Simulation summary

r2SCAN with half a core hole gives an O atom (neighbours Zn at 2.01 Å (which has 4 O), Zn at 2.02 Å (4 O), In at 2.09 Å (6 O), In at 2.57 Å (6 O)) in amorphous InGaZnO4 of low density (4.75 g/cm³) (defect-free, quenched sample 7, 1 eV broadening, energy scale calibrated to ZnO's measured peak) (remark: not checked against measurements; a learned potential made the glass) an O K-edge XANES peak height (absolute cross section, peak 1 of 3) of 1.36 Mb, a σ_abs at O K-edge peak 2 of 3 of 1.01 Mb and a maximum cross-section of the 3rd of 3 peaks in the O K-edge absorption spectrum of 0.57 Mb.
r2SCAN with half a core hole gives an O atom (neighbours Ga at 1.89 Å (which has 4 O), Ga at 1.94 Å (5 O), Zn at 1.99 Å (3 O), Zn at 2.18 Å (4 O); 2.5 Å from the defect) at an O vacancy (charge 0; the missing O was bonded to 1 Ga and 3 Zn; nearest metals Zn at 1.5 Å, Ga at 1.7 Å, Zn at 1.8 Å, Zn at 2.5 Å and Ga at 3.3 Å) in Ga-Zn-O in the amorphous phase (Ga:Zn at. ratio 1:1) (broadened by 1 eV, energy scale aligned to the experimental peak of ZnO) (remark: not checked against measurements; a learned potential made the glass) an O K-edge XANES peak height (absolute cross section, peak 1 of 4) of 1.11 Mb, a σ_abs at O K-edge peak 2 of 4 of 1.05 Mb, a maximum cross-section of the 3rd of 4 peaks in the O K-edge absorption spectrum of 0.62 Mb and a σ_abs at the 4th of 4 O K-edge maxima of 0.51 Mb.